Calculated properties

crystal	space group	system	theory	remark	result
monoclinic ZrO2	P21/c	nitrogen–chlorine complex (NO–ClO), charge +1, spin 1/2, on the O site with 3 Zr at a mean 2.09 Å and the O site with 3 Zr at a mean 2.09 Å, about C1 symmetry, nucleus: Zr with 6 O at 2.06 to 2.30 Å and 1 N at 2.16 Å, 2.16 Å from the atom with the most spin	HSE06	this charge is never the stable one	quadrupole interaction constant eQV_zz/h for zirconium-91 -23.7 MHz; EFG asymmetry parameter η 0.51; site spin magnetisation (Voronoi-cell integration) 0.007 electrons; spin-up minus spin-down s occupation in the atom's PAW sphere -0.002 electrons; Nd↑ − Nd↓ in the atom's PAW sphere -0.001 electrons; f-projected spin magnetization within the atom's PAW sphere 0.001 electrons
HfZrO4	Pc	Al on Hf's site next to W on Hf's site, polar orthorhombic phase, Hf and Zr in alternate (001) planes, charge -1, spin 1, about C1 symmetry, nucleus: Zr with 7 O at 2.02 to 2.34 Å, 3.41 Å from the atom with the most spin	DD-PBE0 on HSE06 geometries	not checked against measurements	quadrupole interaction constant eQV_zz/h for zirconium-91 -28.9 MHz